Simulation summary

- amorphous InGaZnO4 of low density (5.24 g/cm³), O atom (bonded to 1 In and 2 Ga at 1.84 to 2.13 Å), defect-free, quenched sample 3: LAK on r2SCAN geometries (remark: such values missed their lab check; a learned potential made the glass) oxygen-17 quadrupolar coupling C_Q 4.49 MHz